DFT results

formula; space group; case; theory; remark; result
wurtzite-structure AlN containing 16.7 at.% zinc and 16.7 at.% silicon relative to total cations; -; stress-free, one quasi-random Al32Zn8Si8N48 cell; r²SCAN+rVV10; -; "ECN of Al 3.9; d_mean(Al), bond length 1.881 Å; ECN of Zn 3.9; d_mean(Zn), bond length 2.007 Å; ECN of Si 3.9; d_mean(Si), bond length 1.767 Å"
aqueous cleavage of the Ge-F bond of [GeF5-F]²⁻ by OH⁻; -; 3 further explicit waters, etchant at 1 mol/L, dissociative path; ωB97M-V/SMD//B3LYP-D4; "this method missed its lab check; continuum solvation is poor at so high a charge; rough, as its top isn't a saddle"; "in vacuo electronic energy contribution to the free energy of activation at 25 °C 553.4 kJ/mol; continuum solvation contribution to the Gibbs energy of activation at 25 °C -469.3 kJ/mol; zero-point correction to the Gibbs free energy barrier at 25 °C 8.5 kJ/mol; thermal enthalpy correction to ΔG‡ (excluding ZPE) at 25 °C -0.5 kJ/mol; ΔG‡ − ΔH‡ at 25 °C (entropic term, −TΔS‡) 50.7 kJ/mol"
shorted SrRuO3(001)/PbZr0.5Ti0.5O3(001)/SrRuO3(001) MFM stack (tetragonal P4mm ferroelectric, RuO2 electrode termination); -; 17 cation planes thick, ending in PbO, ordered alloy, cubic perovskite SrRuO3 strained to fit the film, abrupt single-domain model; HSE06 band edges on the r²SCAN+rVV10 line-up; "this method missed its lab check; sensitive to spin"; "n-type SBH (polarization away from the interface) 2.21 eV; electron injection barrier at the electrode to which the polarization points 1.04 eV; hole barrier height for polarization directed away from the interface 1.34 eV; hole injection barrier at the electrode to which the polarization points 2.51 eV"
gaseous InMe(OSiMe3)⁻; -; singlet, anion of: methyl(trimethylsiloxo)indium; ωB97X-D3(BJ); -; "distance between the central In atom and a coordinating C atom 2.289 Å; In–O separation 2.150 Å; angle C-In-O 95 degrees"
amorphous phase of In-Ga-Zn-O with 10:1:1 cation stoichiometry; -; "O atom (neighbours Ga at 1.88 Å (which has 4 O), In at 2.09 Å (5 O), In at 2.18 Å (5 O), In at 2.58 Å (6 O); 2.48 Å from the defect) at an O vacancy (charge +2; the missing O was bonded to 3 In; nearest metals In at 2.3 Å, In at 2.3 Å, In at 2.5 Å, In at 3.1 Å and In at 3.2 Å)"; r²SCAN; "not checked against measurements; a learned potential made the glass; without the cell's charged background, about 0.2 eV higher per unit of positive charge; with the core hole its sign may differ"; "O 1s binding energy shift in the initial-state approximation, relative to the O mean in the pristine film 0.56 eV; initial-state O 1s core-level shift (CLS) from the same atom's binding energy in the pristine structure 0.38 eV"
amorphous In-Zn oxide (In:Zn = 1:3); -; "O atom (neighbours In at 2.13 Å (which has 6 O), In at 2.15 Å (6 O), In at 2.16 Å (6 O), Zn at 2.28 Å (3 O); 3.62 Å from the defect) at an O vacancy (charge 0; the missing O was bonded to 1 In and 3 Zn; nearest metals Zn at 1.7 Å, Zn at 1.9 Å, In at 2.2 Å, Zn at 2.4 Å and Zn at 3.1 Å)"; LAK on r²SCAN geometries; "such values missed their lab check; a learned potential made the glass; it may ionize in a larger cell"; "C_Q (e²qQ/h) of ¹⁷O 3.14 MHz; quadrupolar asymmetry parameter ηQ 0.39"
reaction Al(CH3)3* → Al(CH3)2* + CH3* on Al/Ni-terminated NiAl(110) precovered with 1.2 acac per nm²; -; 1.64 nm² cell, acac: acetylacetonate; rev-vdW-DF2; -; "transition-state Al–C bond length for the bond being broken 2.86 Å; TS imaginary mode frequency with a frozen slab (absolute value) 69 cm⁻¹; transition-state net Bader charge of the adsorbate 0.07 e; ΔZPE‡ (forward) -0.04 eV"
amorphous InGaZnO4 with an OH coverage of 6.9 nm⁻²; -; etch step *Ga + *OH + HF(g) + NH3(g) → *Ga-F + H2O(g) + NH3(g) (HF turning OH into H2O, with NH3 as the proton's relay, with its F going to Ga), 1.16 nm² cell; r²SCAN+rVV10; "one patch of a glass that a learned potential made; the surface is metastable, as it has a lower form"; new gallium–fluorine bond length in the product 1.75 Å
electron-impact fragmentation of MoFCl gas into the cation MoF⁺ and the atomic anion Cl⁻; -; -; PBE0-D3(BJ)//ωB97X-D3(BJ); not checked against measurements; thermodynamic threshold (T = 0 K) 8.56 eV
reaction Al(C2H5)(acac)* → Al(acac)* + C2H5* on Al/Sc-terminated Al3Sc(111); -; acac: acetylacetonate; RPBE//rev-vdW-DF2; this method puts whole depositions too far uphill; reaction energy relative to isolated adsorbed species, without coadsorbate interactions -0.15 eV
α-quartz silicon(IV) oxide; -; Mg(Si)–V(O), charge +1, spin 1/2, about C1 symmetry; r²SCAN on HSE06 geometries; HSE06, which gave the structure, may spread the hole too far; "sum of Mg atomic spin populations -0.01 electrons; sum of O atomic spin populations 1.02 electrons; sum of Si atomic spin populations -0.01 electrons"
O-transfer step from adsorbed CHCHCO to the Rh(211) surface, CHCHCO* → CHCHC* + O*; -; -; rev-vdW-DF2; this method missed its lab check; forward barrier Ea,fwd, referenced to the adsorbed reactant 0.88 eV
single Mo atom adsorbed on a pseudomorphic Pd single layer on Mo(110); -; -; transition-state theory on r²SCAN+rVV10; "not checked against measurements; functionals disagree on its spin; the added element's arrangement is assumed"; "rate constant k_hop(25 °C) per path, easiest direction 1.5e+07 s⁻¹; rate constant k_hop(100 °C) per path, easiest direction 1.7e+08 s⁻¹; rate constant k_hop(250 °C) per path, easiest direction 2.6e+09 s⁻¹; rate constant k_hop(400 °C) per path, easiest direction 1.2e+10 s⁻¹"
2H-moly disulfide; P63/mmc, #194; C(Mo); HSE; a charge may not be stable; lowest charge state that is stable -2 e
the gas-phase reaction AsMe2(OSiMe3) → AsMe2 + OSiMe3; -; -; a collision-limit estimate on ωB97M(2)//PBE0-D3(BJ); not checked against measurements; "log10 of the upper limit to the high-pressure-limit rate constant (s⁻¹) at 200 °C -22.2; log10 of the upper limit to the high-pressure-limit rate constant (s⁻¹) at 300 °C -15.0; log10 of the upper limit to the high-pressure-limit rate constant (s⁻¹) at 400 °C -10.0"
Ba-substituted perovskite SrTiO3 (4 Ba on Sr sites per 8 formula units); -; one quasi-random cell, (001) film at -3% biaxial strain, space group P42mc, pseudocubic axes a ≤ b; LDA; "not checked against measurements; for one orientation of the dopants; the cell is polar, so this may be a frozen ferroelectric's response; omits the quantum motion that keeps real SrTiO3 non-polar; includes local shifts around the defects"; ionic polarisation (point-charge model, formal valences) 32.9 μC/cm²
neutral He atom interacting with a neutral Li atom in vacuum; -; lowest electronic state found; scalar-relativistic r²SCAN; -; "E_HOMO at R = 0.6 Å -3.28 eV; E_HOMO at R = 0.7 Å -3.11 eV; E_HOMO at R = 0.8 Å -2.99 eV; E_HOMO at R = 0.9 Å -2.90 eV; E_HOMO at R = 1 Å -2.84 eV; E_HOMO at R = 1.1 Å -2.80 eV"
M-phase (P21/c) Hf0.5Zr0.5O2 (110) film with 8 layers of metal ions and vacuum on both sides; -; Hf and Zr in alternate planes, bare; HSE06 on r²SCAN+rVV10 geometries; not checked against measurements; "surface energy γ (mean of both faces) 1.44 J/m2; energy with respect to the bulk monoclinic (P21/c) phase 429.0 meV per cation; total energy of the corresponding bulk phase relative to the bulk m-phase (P21/c) 0.1 meV per cation; unsigned vacuum potential jump ΔV_vac between opposite faces 0.03 eV"
an isolated pair of neutral Co and Br atoms; -; lowest electronic state found, classical scattering by the repulsive part of the potential, Co striking Br at rest, by laboratory energy; scalar-relativistic r²SCAN; not checked against measurements; "elastic stopping cross section at 174 eV 311 eV Å²; elastic stopping cross section at 521 eV 594 eV Å²; elastic stopping cross section at 1738 eV 1090 eV Å²; elastic stopping cross section at 5213 eV 1650 eV Å²"
neutral Mg atom interacting with a neutral Zr atom in vacuum; -; lowest electronic state found; scalar-relativistic r²SCAN; -; "E_HOMO at R = 0.2 Å -2.96 eV; E_HOMO at R = 0.25 Å -3.25 eV; E_HOMO at R = 0.3 Å -3.97 eV; E_HOMO at R = 0.35 Å -3.60 eV; E_HOMO at R = 0.4 Å -3.19 eV; E_HOMO at R = 0.45 Å -2.78 eV"
clean Si0.5Ge0.5(100)-p(2×2) with buckled dimers; -; "C atom (in C2H6Al; bonded to 3 H and Al, and to Si of the surface) of reacted AlMe3 (split into C2H6Al (on Ge and Si) and CH3 (on Si)), coverage 0.82 per nm²"; r²SCAN ΔSCF on r²SCAN+rVV10 geometries; "not checked against measurements; one random arrangement of the alloy; other products may be lower"; "C 1s binding energy shift relative to C bonded to 3 H and Al in gas-phase trimethylaluminum 0.54 eV; C 1s XPS binding energy shift due to initial-state effects, relative to C attached to 3 H and Al in trimethylaluminum (TMA) vapor 2.92 eV; final-state (screening) part of the C 1s shift (relative to C bonded to 3 H and Al in gaseous AlMe3) -2.38 eV"
4H-carborundum; -; Fe(Si), 4H polytype, charge +1, spin 3/2, on the hexagonal site of Si, about C3v symmetry, nucleus: Si with 4 C at 1.88 to 1.89 Å, 3.08 Å from the atom with the most spin, mean of 3 alike; HSE; "the ground state is unsure; the isotropic part lacks core polarization"; "smallest-magnitude principal value of the ²⁹Si hyperfine tensor -1.51 MHz; ²⁹Si A-tensor principal component of second-largest magnitude -1.84 MHz; ²⁹Si HF tensor principal value Aii (largest in magnitude) -4.09 MHz"
IrAl; Pm-3m, #221; V(Al); r²SCAN + transition-state theory with r²SCAN vibrations; this method missed its lab check on diffusion in compounds; log10 Dd (Dd in cm²/s, diffusivity of the defect itself, T = 300 °C) -22.9
clean Si(001)-2×1, with one Sb atom just under the site; -; reaction SiH4(g) → SiH3* + H* (dissociative adsorption) at the two atoms of one dimer (bare Si and bare Si), 2.36 nm² cell; transition-state theory on rev-vdW-DF2//r²SCAN+rVV10; "r2SCAN+rVV10 missed its lab check on barriers; a barrierless path may exist; its electronic state is in doubt"; "log₁₀ of the rate of crossing the barrier from the gas, per free site, in s⁻¹, at p = 1 Torr and T = 400 °C 1.7; log₁₀ of the rate of crossing the barrier from the gas, per free site, in s⁻¹, at p = 1 Torr and T = 600 °C 2.1; log₁₀ of the rate of crossing the barrier from the gas, per free site, in s⁻¹, at p = 1 Torr and T = 800 °C 2.3; log₁₀ of the rate of crossing the barrier from the gas, per free site, in s⁻¹, at p = 1 Torr and T = 1000 °C 2.5; log10(k/s⁻¹) from the adsorbed state at 400 °C 9.1; log10(k/s⁻¹) from the adsorbed state at 600 °C 9.7"